{"formula": "Ga1 In1 Te2", "sg": "#160", "xc": "PBE+D3(BJ)", "Voigt–Reuss–Hill shear modulus [GPa]": 15.77, "Young's modulus (Voigt–Reuss–Hill average) [GPa]": 39.13, "C11 [GPa]": 58.75, "C12 [GPa]": 15.37, "C13 [GPa]": 13.33, "C33 [GPa]": 33.45}
{"formula": "xenotime YPO4", "xc": "r2SCAN meta-GGA", "lattice constant a [Å]": 6.904, "cell length c [Å]": 6.026, "crystallographic density Dx [g/cc]": 4.253, "average distance from each atom to its closest neighbor [Å]": 1.670, "minimum first-shell distance around P [Å]": 1.541, "longest P–neighbour distance in the first coordination sphere [Å]": 1.541, "expt.": "a = 6.88, c = 6.03 Å (xenotime, natural mineral), density 4.31 g/cm³"}
{"formula": "Co1 Ir1 Ni2 Si8", "sg": "#10", "xc": "SevenNet-l3i5 (machine-learned potential)", "E_f [eV atom⁻¹]": -0.43}
{"formula": "Al1 As4 Ga3", "sg": "#156", "case": "+1% biaxial strain in the (0001) plane", "xc": "DFT (PBEsol)", "strain energy per atom [meV per atom]": 2.247, "mean in-plane stress (negative in compression) [GPa]": 1.581}
{"formula": "GaAl4PAs4", "sg": "R3m", "case": "+1% biaxial strain in the (0001) plane", "xc": "GFN1-xTB (tight binding)", "strain energy per atom [meV per atom]": 1.779, "mean in-plane stress (negative in compression) [GPa]": 1.280}
{"formula": "As1 In1 Ir1", "sg": "#216", "xc": "PET-MAD-S 1.6 (machine-learned potential)", "remark": "without LO-TO splitting", "highest phonon wavenumber at q = 0 (without LO–TO splitting) [cm-1]": 165}
{"formula": "Al7N2P3As2", "sg": "Cm", "case": "at 6 GPa", "xc": "WC", "calculated bandgap energy [eV]": 0.68}
{"formula": "Al3 As4 Ga1", "sg": "#8", "xc": "GLLB-SC", "electron effective mass [m₀]": 0.17}
{"formula": "kochkarite (PbBi4Te7)", "sg": "P-3m1", "case": "+2.4% uniaxial strain along [11-20]", "xc": "GFN1-xTB (tight binding)", "V/N [Å^3/atom]": 30.4}
{"formula": "Ca2PdO2Cl2", "sg": "I4/mmm", "xc": "DFT (PBEsol)", "E_f [eV atom⁻¹]": -1.95}
{"formula": "Mg2 O4 Pt1", "sg": "#74", "case": "-2.25% uniaxial strain along [001], other dimensions held", "xc": "DFT-LDA", "hole effective mass mh* harmonically averaged over directions [m₀]": 1.537, "strain energy per atom [meV per atom]": 3.683, "uniaxial normal stress (compression negative) [GPa]": -4.382}
{"formula": "Br2 P1 Pb2 Rb1", "sg": "#187", "xc": "WC", "remark": "doubtful: the gap is so narrow that the bands may be inverted", "hole effective mass mh* harmonically averaged over directions [m₀]": 0.422}
{"formula": "spinel MgNi2O4", "xc": "DFT (PBE)", "crystallographic density Dx [g/cc]": 4.795, "average distance from each atom to its closest neighbor [Å]": 1.971, "lattice constant a [Å]": 8.290, "⟨d⟩ from the Mg site to its 4 NNs [Å]": 1.987}
{"formula": "Ge1 N4 Si2", "sg": "#9", "xc": "DFT (PBEsol)", "lattice constant a [Å]": 6.560, "lattice parameter b [Å]": 9.364, "cell length c [Å]": 5.705, "crystallographic density Dx [g/cc]": 4.276, "average distance from each atom to its closest neighbor [Å]": 1.759, "lattice angle β of the conventional cell [degrees]": 125.0}
{"formula": "Ge1 Si1", "sg": "#187", "case": "-1.5% biaxial strain in the (10-10) plane", "xc": "DFT (PBEsol)", "strain energy per atom [meV per atom]": 5.912, "mean in-plane stress (negative in compression) [GPa]": -2.983}
{"formula": "Ba1 Cl2 F2 Pb1", "sg": "#166", "xc": "DFT (PBEsol)", "remark": "doubtful: it includes the strain energy of another functional's geometry", "E_f [eV atom⁻¹]": -2.28}
{"formula": "Cd1 Ni1 Se1 Te1", "sg": "#160", "xc": "DFT (PBEsol)", "density of states within about 0.2 eV of the Fermi energy [states/eV per atom]": 0.996, "mean Fermi speed [10⁵ m/s]": 3.760}
{"formula": "KLaZr2O6", "sg": "Amm2", "xc": "DFT (PBEsol)", "hole effective mass mh* harmonically averaged over directions [m₀]": 1.387}
{"formula": "Mo1 Nb1", "sg": "#65", "case": "-2% biaxial strain in the (001) plane", "xc": "DFT-LDA", "lowest zone-centre optic mode frequency (negative when imaginary) [cm-1]": 186.7}
{"formula": "Pb3SnTi2O9", "sg": "Cm", "case": "+0.5% uniaxial strain along [010]", "xc": "DFT-LDA", "remark": "doubtful: the cell may not be fully relaxed", "electron effective mass [m₀]": 1.21}
{"formula": "Bi1 Na1 S2", "sg": "#141", "case": "+1% biaxial strain in the (001) plane", "xc": "rVV10", "hole effective mass mh* harmonically averaged over directions [m₀]": 0.154}
{"formula": "Ge1 Se1", "case": "isolated sheet, +2% uniaxial strain in its plane, at right angles to a shortest lattice vector", "xc": "r2SCAN meta-GGA", "valence band maximum below the vacuum level [eV]": 4.32}
{"formula": "L21 TmAu2In", "xc": "DFT (PBEsol)", "density of states within about 0.2 eV of the Fermi energy [states/eV per atom]": 2.536, "mean Fermi speed [10⁵ m/s]": 1.613, "spin polarization near the Fermi level [%]": -82.37, "maximum spin magnetic moment on a single atom [μ_B]": 1.364}
{"formula": "Cl1 N1 Na2", "sg": "#187", "xc": "PET-MAD-S 1.6 (machine-learned potential)", "remark": "without LO-TO splitting", "highest phonon wavenumber at q = 0 (without LO–TO splitting) [cm-1]": 1432}